Simulation summary

GGA-PBEsol predicts that a (100)-oriented surface of orthorhombic CaZn2AlSi [Imm2, no. 44] (t_film = 12.0 Å) has a WF of 3.97 eV.
GGA-PBEsol gives tetragonal Hf4N5 [I4/m, no. 87] a formation enthalpy of -1.85 eV/atom.